Simulation summary

In3AsSe3 (space group Pmn21) by r²SCAN and r²SCAN+rVV10 -> highest polar longitudinal frequency 251 cm-1
LaCrO4 (space group P21/c) by r²SCAN+U -> rms displacement along one axis at 0 K (La) 0.035 Å, rms displacement along one axis at 0 K (Cr) 0.039 Å, rms displacement along one axis at 0 K (O) 0.063 Å
C2H3N (space group Cmc21) by r²SCAN+rVV10 -> vibrational free energy (50 K) 212 meV/atom, vibrational free energy (100 K) 211 meV/atom, vibrational free energy (200 K) 203 meV/atom, vibrational free energy (298 K) 191 meV/atom, vibrational free energy (600 K) 133 meV/atom, vibrational free energy (1000 K) 19 meV/atom
Ti₃O₃N₂ (space group Cm), at 600 K by r²SCAN -> cubic forces at classical thermal displacements percent of harmonic 19, four phonon percent of heat carrying phonons scattering 12, tunnelling percent of conductivity 23
Cd₄Te₃Se (space group Pmm2), at 300 K by r²SCAN+rVV10 -> median free path (heat carriers) 160 nm, median speed (heat carriers) 1.7 km/s, median lifetime (heat carriers) 89 ps
CoGa₂Se₄ (space group I4̄) by r²SCAN and PBEsol+U -> electronic permittivity 8.69, ionic permittivity 2.43, refractive index 2.95, birefringence 0.065, reflectance below the gap 0.243, electronic polarisability 28.7 Å³ per formula unit
AgCu₂PS₄ (space group Pmn2₁) by r²SCAN -> mean phonon frequency (Ag) 71 cm-1, mean phonon frequency (Cu) 114 cm-1, mean phonon frequency (P) 373 cm-1, mean phonon frequency (S) 268 cm-1
CuScTe₂ (space group C2/m) by r²SCAN and r²SCAN+rVV10 -> highest polar longitudinal frequency 253 cm-1
Al₅C₃N (space group P6₃/mmc), at 600 K by r²SCAN -> median free path (heat carriers) 6.9 nm, median speed (heat carriers) 5.1 km/s, median lifetime (heat carriers) 1.5 ps
SrMnO2I (space group Cmcm) by r²SCAN+U -> volume 21.6 Å³/atom
Tb2O2S (space group P-3m1), at 600 K by r²SCAN -> frequency below which heat is carried in 100 nm grains (50%) 87 cm-1, frequency below which heat is carried in 100 nm grains (90%) 181 cm-1
cubic double perovskite Sr₂AlTaO₆, hole-type charge carriers by HSE06 + SOC -> Seebeck coefficient at 900 K (doping 1e+18 per cm³) 836 μV/K, Seebeck coefficient at 900 K (doping 1e+19 per cm³) 638 μV/K, Seebeck coefficient at 900 K (doping 1e+20 per cm³) 440 μV/K, Seebeck coefficient at 900 K (doping 1e+21 per cm³) 243 μV/K
LaAlMoO₆ (space group P312) by r²SCAN -> elastic constant (C11) 276 GPa, elastic constant (C12) 133 GPa, elastic constant (C13) 96.4 GPa, elastic constant (C33) 188 GPa, elastic constant (C44) 51.0 GPa, elastic constant (C15) -30.2 GPa
MgGa2Se4 (space group I-4) by r²SCAN and r²SCAN+rVV10 -> refractive indices for light polarised (across c) 2.409, refractive indices for light polarised (along c) 2.474
La₃RuI₃ (space group P2₁/m), hole-type charge carriers by r²SCAN + SOC (remark: The undoped crystal's own electrons and holes change the coefficient by 10 μV/K or more up to 10²⁰ per cm³ at 300 K, up to 10²⁰ at 600 K and up to 10²¹ at 900 K, and the second set's often at heavier doping and lower temperature too. Those values hang on the overlap, and on giving electrons and holes the same relaxation time. r2SCAN can close a real gap. HSE06 gives these bands a gap of 0.14 eV) -> Seebeck coefficient at 300 K (doping 1e+18 per cm³) 8 μV/K, Seebeck coefficient at 300 K (doping 1e+19 per cm³) 17 μV/K, Seebeck coefficient at 300 K (doping 1e+20 per cm³) 81 μV/K, Seebeck coefficient at 300 K (doping 1e+21 per cm³) 29 μV/K
LaSF (space group P6₃/mmc), at 300 K by r²SCAN -> lattice thermal conductivity within one 100 nm grain (a) 3.6 W/(m K), lattice thermal conductivity within one 100 nm grain (b) 3.6 W/(m K), lattice thermal conductivity within one 100 nm grain (c) 2.7 W/(m K)
MgFeTi₄O₁₀ (space group Amm2), at 600 K by r²SCAN+U -> lattice thermal conductivity (a) 3.6 W/(m K), lattice thermal conductivity (b) 4.5 W/(m K), lattice thermal conductivity (c) 4.2 W/(m K)
ScV₃O₉ (space group C2/c), negative charge carriers (e⁻) by r²SCAN + SOC -> Seebeck coefficient at 900 K (doping 1e+18 per cm³) -738 μV/K, Seebeck coefficient at 900 K (doping 1e+19 per cm³) -540 μV/K, Seebeck coefficient at 900 K (doping 1e+20 per cm³) -343 μV/K, Seebeck coefficient at 900 K (doping 1e+21 per cm³) -159 μV/K
Dion–Jacobson layered perovskite CsLaNb₂O₇ by HSE -> electronic permittivity 3.97, refractive index 1.99, birefringence 0.100, reflectance below the gap 0.110, electronic polarisability 20.5 Å³ per formula unit
CaSbO₃ (space group R3) by r²SCAN (remark: has imaginary modes; without LO-TO splitting) -> highest zone-center phonon 696 cm-1
Ta₃SBr₇ (space group Cm), negative charge carriers (e⁻) by r²SCAN + SOC (remark: The undoped crystal's own electrons and holes change the coefficient by 10 μV/K or more up to 10¹⁹ per cm³ at 900 K, and the second set's often at heavier doping and lower temperature too. Those values hang on the gap, and on giving electrons and holes the same relaxation time. r2SCAN usually makes a gap too narrow. HSE06 gives these bands a gap of 1.58 eV) -> Seebeck coefficient at 300 K (doping 1e+18 per cm³) -672 μV/K, Seebeck coefficient at 300 K (doping 1e+19 per cm³) -474 μV/K, Seebeck coefficient at 300 K (doping 1e+20 per cm³) -281 μV/K, Seebeck coefficient at 300 K (doping 1e+21 per cm³) -111 μV/K
KSmTe₂ (space group R3̄m), at 300 K by r²SCAN+rVV10 -> frequency below which heat is carried in 100 nm grains (50%) 55 cm-1, frequency below which heat is carried in 100 nm grains (90%) 110 cm-1
BeGeAsP (space group I2₁2₁2₁) by r²SCAN -> isochoric specific heat at 298 K 0.436 J/(g K)
SrNiRuO6 (space group C2) by r²SCAN+U -> formation energy -1.48 eV/atom